Crystal; Space group; Functional; net magnetization [μB/atom]
Au2 Li3 Mg1; P-3m1, no. 164; DFT (r2SCAN); 0.00
As1 In1 S4; I-4, no. 82; HSEsol; 0.00
TaRu7; P-6m2; DFT (r2SCAN); 0.00
Pt1 Sr2 Zn3; Cm, no. 8; DFT (r2SCAN); 0.00
Mn1 Si2 Th1; Cmcm, no. 63; DFT (r2SCAN); 0.00
cubic perovskite AgMgF3; Pm-3m, no. 221; r2SCAN+rVV10; 0.00
Cd1 O6 Sb2; P-31m, no. 162; DFT (r2SCAN); 0.00
Au2 Sc7 Te2; Imm2, no. 44; hybrid DFT (HSE06); 0.00
PbSe2; Fd-3m; DFT (r2SCAN); 0.00
As1 Ni1 O3; P-31m, no. 162; r2SCAN+U; 0.00
Ag2 Bi2 Sr1; P4/nmm, no. 129; DFT-PBEsol; 0.00
Cs1 Hg1 In6; P4/mmm, no. 123; DFT (r2SCAN); 0.00